Simulation summary

When Ta substituting for W in WAs2 (C2/m) (16.7% Ta) is calculated with r2SCAN, the lattice constant a is 9.120 Å, the b lattice parameter is 3.371 Å, the cell parameter along the c axis is 7.700 Å, the ⟨dNN⟩ (dopant site, 11-fold coordination) is 2.829 Å and the lattice volume change on a per-atom basis is 1.087 %.

When Pt3Mg2Si (R-3m, no. 166) is calculated with r2SCAN, the DOS near EF (about ±0.4 eV) is 0.249 states/eV per atom.

We ran BEEF-vdW on a neutral nitrogen vacancy (V_N) (next to 1 Al, 1 In and 4 Mg) in AlInMg3N4 (Cc, no. 9) (pure-element reservoirs, 36-atom supercell) (remark: doubtful: it includes the strain energy of another functional's geometry) and found that its energy of formation is 2.2 eV.

We ran HSE06 on a neutral barium vacancy (V_Ba) (site 1 of 4) in Pt4SrBa8 (P-1, no. 2) (pure-element reservoirs, 26-atom supercell) (remark: doubtful: it includes the strain energy of another functional's geometry) and found that its energy of formation is 2.4 eV.

We ran PBEsol on a neutral oxygen vacancy (V_O) (site 1 of 2) in PuNa5O6 (C2/m, no. 12) (36 atoms per supercell) (remark: doubtful) and found that its maximum site-projected spin moment is 2.236 μ_B.

When a neutral aluminum vacancy (V_Al) (site 2 of 2) in Al3GaP4 (Amm2, no. 38) (pure-element reservoirs, 32-atom supercell) is calculated with r2SCAN, the energy of formation is 5.4 eV.

When cadmium on the aluminum site (Cd_Al) (next to 11 Mo and 1 Nb) in Al4Mo11Nb (Amm2, no. 38) (1/8 substitution) is calculated with HSEsol, the DOS near EF (about ±0.4 eV) is 0.295 states/eV per atom.

When Hf3B2 (P4/mbm, no. 127) is calculated with r2SCAN, the mass density is 12.73 g cm⁻³, the average nearest-neighbour interatomic distance is 2.279 Å, the lattice constant a is 6.451 Å, the cell parameter along the c axis is 3.493 Å and the avg. distance from Hf to its 6 NNs is 2.648 Å.

When a La2Cu2GeSn(11-20) slab (P-6m2, no. 187) (8.8 Å thick layer) is calculated with HSE06, the electron work function is 3.5 eV.

We ran PBEsol on Ni3PtGe4 (Pm, no. 6) and found that its heat of formation is -0.4 eV atom⁻¹.

We ran r2SCAN+D3(BJ) on a neutral oxygen vacancy (V_O) in Bi3Ba5O (Fmmm, no. 69) (pure-element reservoirs, 36-atom supercell) and found that its energy of formation is 5.1 eV.

When Ag4Pd10NbTa (Cmmm, no. 65) is calculated with PBEsol, the longitudinal acoustic velocity (polycrystalline average) is 4.784 km s⁻¹, the polycrystalline shear wave velocity is 2.413 km s⁻¹ and the Debye temperature ΘD from the average sound velocity is 324.6 K.

When SnHg2GeAs3P (P1, no. 1) is calculated with r2SCAN, the average volume per atom is 26 Å³ per atom.

We ran optB88-vdW on a neutral Sb vacancy (site 5 of 5) in Ga4Al2AsSb5 (P1) (36-atom cell) and found that its theoretical HOMO-LUMO gap is 0.000 eV.

When Al2PdAgMg (P-1, no. 2) is calculated with MACE-MPA-0 (machine-learned potential), the heat of formation is -0.4 eV atom⁻¹.

When AuBaO2 (R-3m, no. 166) is calculated with PBEsol, the average volume per atom is 23 Å³ per atom.

When Lu substituting for Ag in chalcopyrite AgAlS2 (I-42d) (1 in 8) is calculated with r2SCAN (remark: doubtful), the total spin moment ms of the cell is 1.607 μ_B and the maximum site-projected spin moment is 0.387 μ_B.

When ZnAu2Ni (P4mm, no. 99) is calculated with HSE06, the DOS near EF (about ±0.2 eV) is 0.305 states/eV per atom and the average electron speed at the Fermi level is 9.083 10⁵ m/s.

When ZnAuLaAs2 (P3m1, no. 156) is calculated with HSE06 (remark: doubtful: it includes the strain energy of another functional's geometry), the heat of formation is -0.8 eV atom⁻¹.

When Ga2Zn7Sc3 (C2/m, no. 12) is calculated with r2SCAN, the theoretical VBM–CBM gap is 0.0 eV.

When a 2D sheet of In4S3Se3 (Pm, no. 6) (2 layers thick) is calculated with EV93 (remark: doubtful), the electron affinity is 3.9 eV.

When a neutral yttrium vacancy (V_Y) (next to 4 S and 2 Te) in Y3Te2S2 (P-1, no. 2) (35 atoms per supercell) is calculated with LDA, the DOS near EF (about ±0.4 eV) is 0.180 states/eV per atom.

When the (11-20) surface of Cd2SnS2Se (P3m1) (7.9 Å film) is calculated with WC (remark: doubtful: it includes the strain energy of another functional's geometry), the surface energy γ is 0.5 J/m2.

We ran PBEsol on a Ru3Sc3BP2(10-10) slab (P-62m, no. 189) (5.6 Å thick layer) and found that its DOS near EF (about ±0.2 eV) is 0.644 states/eV per atom.